DFT results

Au2SnSb [P4/mmm], +0.8% uniaxial strain along [110] / revTPSS / density of states within about 0.2 eV of the Fermi energy: 0.443 states/eV per atom / mean Fermi speed: 11.38 10⁵ m/s / ΔE vs. the undeformed cell: 0.706 meV/atom / axial stress under uniaxial loading (tensile positive): 1.423 GPa